[transition-state theory on HSE06-D3(BJ)//r²SCAN+rVV10] amorphous TiO2 with 4.1 OH/nm², reaction O-H* + MoO2Cl2 → O-MoO2Cl* + HCl at a full inhibitor layer of 3-hexyne (bound by hexyne + H* → C6H11*; 2.7 per nm²), 1.46 nm² supercell, gas pressure 10 Pa (remark: not checked against measurements; an unconfirmed saddle; one patch of a glass that a learned potential made; with estimated vibrations): Arrhenius activation energy of the reaction from the adsorbed state (400 °C) = 0.08 eV, log10 of the rate constant of the reaction from the adsorbed state in s⁻¹ (400 °C) = 12.6, log10 of the reaction probability per collision (400 °C) = -0.4
[transition-state theory on rev-vdW-DF2//r²SCAN+rVV10] TiN (100), bare, reaction Mo(C6H6)2 → C12H11Mo* + H* (by C-H scission, on the surface's metal atoms) at a full inhibitor layer of aniline (bound by aniline → C6H6N* + ½ H2; 4.5 per nm²), 1.78 nm² supercell, gas pressure 10 Pa (remark: not checked against measurements; a spectator ligand has slipped on or left its metal; with estimated vibrations): Arrhenius activation energy of the reaction from the adsorbed state (250 °C) = 4.25 eV, log10 of the rate constant of the reaction from the adsorbed state in s⁻¹ (250 °C) = -28.2